Computed values

r²SCAN with the gap of HSE06, with independent particles predicts that Al2GaSI5 (space group P-1) (gap: HSE06, wavelength: 193, period: 100, width: 30, height: 150) has a refractive index n of the film at 193 nm of 2.09 and a film extinction coefficient at 193 nm of 1.04.

r²SCAN with the gap of HSE06, with independent particles predicts that CdZnI4 (space group I-4) (gap: HSE06, wavelength: 193, period: 100, width: 30, height: 150) has a refractive index n of the film at 193 nm of 2.34 and a film extinction coefficient at 193 nm of 0.80.

r²SCAN with the gap of G0W0 from r²SCAN, with independent particles gives r-boron nitride (gap: G0W0, wavelength: 193, period: 100, width: 30, height: 150) a refractive index n of the film at 193 nm of 2.52 and a film extinction coefficient at 193 nm of 0.00.

r²SCAN+rVV10, with independent particles gives Bi5Pd2Ge3Sb5O30 (space group C2) (gap: own, wavelength: 193, period: 100, width: 30, height: 150) a refractive index n of the film at 193 nm of 1.97 and a film extinction coefficient at 193 nm of 1.22.

r²SCAN+D4 with the gap of HSE06, with independent particles predicts that Sb4O5F2 (space group P21/c) (gap: HSE06, wavelength: 193, period: 100, width: 30, height: 150) has a refractive index n of the film at 193 nm of 2.09 and a film extinction coefficient at 193 nm of 1.03.

r²SCAN+D4, with independent particles gives HfMgTe2IBr (space group P3m1) (gap: own, wavelength: 193, period: 100, width: 30, height: 150) a refractive index n of the film at 193 nm of 2.36 and a film extinction coefficient at 193 nm of 1.27.

r²SCAN with the gap of G0W0 from r²SCAN, with independent particles gives Ba4LiGe2ON5 (space group P-1) (gap: G0W0, wavelength: 193, period: 100, width: 30, height: 150) a refractive index n of the film at 193 nm of 2.28 and a film extinction coefficient at 193 nm of 1.13.

r²SCAN, with independent particles gives yttrium dibromide (space group I4/mmm) (gap: HSE06, wavelength: 193, period: 100, width: 30, height: 150) a refractive index n of the film at 193 nm of 2.86 and a film extinction coefficient at 193 nm of 1.23.